Computed values

1. WSi2 [P6/mmm]: LAK (remark: doubtful: it includes the strain energy of another functional's geometry) energy relative to the MoSi2-type phase 739.5 meV atom⁻¹